Simulation summary

ZrHfCN [R3m], (11$\bar{2}$0)-oriented surface, 4.9 Å film by r²SCAN -> workfunction 3.29 eV
TaWS2Se2 [P3m1], As substituting for Se (next to 3 W), 1 in 8 by r²SCAN+D3(BJ)+SOC (remark: doubtful) -> electronic density of states near the Fermi level (within about 0.4 eV) 0.447 states/eV per atom